Computed values

Sb₄Se₃S₃ (Pmc2₁, #26) / DFT (r2SCAN) / Kurtz–Perry effective second-harmonic generation coefficient dKP: 11.4 pm/V / maximum SHG coefficient d for parallel pump and harmonic polarizations: 19.5 pm/V / Miller coefficient: 0.006 pm/V
Ba₃Sn₂ (P4₃2₁2, #96) / DFT (r2SCAN) (remark: signs depend on the cell's orientation) / r41^ion: -0.73 pm/V
strontium monouranate (SrUO₄) (R3̄m, #166) / DFT (r2SCAN) / static k value: 19
CsK₂Ho(PO₄)₂ (P3̄m1, #164) / DFT (r2SCAN) / static k value: 8
B1 caesium chloride / r2SCAN+rVV10 / ω_max: 161 cm⁻¹ / frequency of the highest longitudinal optical (LO) mode at the Γ point: 161 cm⁻¹ / ⟨ωph⟩: 82 cm⁻¹ / θD (from mean phonon frequency): 158 K / maximum phonon gap width Δω_max: 30 cm⁻¹ / zero-point vibrational energy (ZPVE): 15.3 meV atom⁻¹; vs measured: CsCl (CsCl structure, Pm-3m): Debye temperature = 159 K (298 K, from elastic constants, from room-temperature elastic constants); CsCl (CsCl type, Pm-3m): zone-centre LO phonon = 165 cm⁻¹ (infrared reflectivity oscillator fit)
YPd₂O₄ (I4₁/a, #88) / DFT (r2SCAN) / root-mean-square displacement of yttrium along the c axis at 298 K: 0.067 Å / u_rms of Y perpendicular to c at 298 K: 0.072 Å / root-mean-square displacement of palladium along the c axis at 298 K: 0.055 Å / u_rms of Pd perpendicular to c at 298 K: 0.070 Å / root-mean-square displacement of oxygen along the c axis at 298 K: 0.068 Å / u_rms of O perpendicular to c at 298 K: 0.081 Å
Cu2ZnSiSe4 (Pmn21), electrons / HSE06 + spin-orbit coupling / thermoelectric power (TEP) at 900 K with doping of 1e+18 per cubic centimetre: -422 μV K⁻¹ / thermoelectric power (TEP) at 900 K with doping of 1e+19 per cubic centimetre: -235 μV K⁻¹ / thermoelectric power (TEP) at 900 K with doping of 1e+20 per cubic centimetre: -125 μV K⁻¹
CmTeCl (P4/nmm) / r2SCAN+rVV10 / average phonon frequency ⟨ω⟩ for Cm atoms: 75 cm⁻¹ / average phonon frequency of the Te atoms: 104 cm⁻¹ / average phonon frequency of the Cl atoms: 193 cm⁻¹
columbite cobalt(II) niobate / r2SCAN+U / theoretical energy band gap: 2.9 eV
AuInS₂ (Ibam, #72) / r2SCAN and r2SCAN+rVV10 / static k value: 9
lutetium digermanate (Lu₂Ge₂O₇) (C2/m, #12) / DFT (r2SCAN) / Fröhlich coupling constant α for electrons: 2.73 / stabilisation energy of the electron polaron: 131 meV / polaron mass for electrons: 0.72 m_e / mean energy of the longitudinal polar phonons: 46 meV
Ag(C₈H₆ON₄S)(PF₆) (Cm, #8) / r2SCAN and r2SCAN+rVV10 / highest frozen-ion linear electro-optic coefficient: 12.4 pm/V
cuprous hexafluoroantimonate (CuSbF₆) (Fm3̄m, #225), hole-type charge carriers / r2SCAN + spin-orbit coupling (remark: The undoped crystal's own electrons and holes change the coefficient by 10 μV/K or more up to 10²¹ per cm³ at 300 K, up to 10²¹ at 600 K and up to 10²¹ at 900 K, and the second set's often at heavier doping and lower temperature too. Those values, of which some even have their sign reversed, hang on the overlap, and on giving electrons and holes the same relaxation time. r2SCAN can close a real gap. HSE06 gives these bands a gap of 0.42 eV) / thermoelectric power (TEP) at 900 K with doping of 1e+18 per cubic centimetre: -41 μV K⁻¹ / thermoelectric power (TEP) at 900 K with doping of 1e+19 per cubic centimetre: -40 μV K⁻¹ / thermoelectric power (TEP) at 900 K with doping of 1e+20 per cubic centimetre: -38 μV K⁻¹ / thermoelectric power (TEP) at 900 K with doping of 1e+21 per cubic centimetre: -5 μV K⁻¹
iron diantimonide (FeSb₂) (Pnnm, #58) / DFT (r2SCAN) / vibrational free energy F_vib at T = 50 K: 29 meV atom⁻¹ / vibrational free energy F_vib at T = 100 K: 25 meV atom⁻¹ / vibrational free energy F_vib at T = 200 K: 5 meV atom⁻¹ / vibrational free energy F_vib at T = 298 K: -27 meV atom⁻¹ / vibrational free energy F_vib at T = 600 K: -165 meV atom⁻¹ / vibrational free energy F_vib at T = 1000 K: -409 meV atom⁻¹
MgFeCrO4 (P4122) / r2SCAN+U and HSE06 (remark: signs depend on the cell's orientation) / piezoelectric constant e14: -0.03 C m⁻²
Bi₄Se₃S₃ (Pmc2₁, #26) / HSE06 + spin-orbit coupling / undoped electrical conductivity over relaxation time at 600 K: 0.00012 ×10¹⁸ per Ω m s / undoped electrical conductivity over relaxation time at 900 K: 0.0074 ×10¹⁸ per Ω m s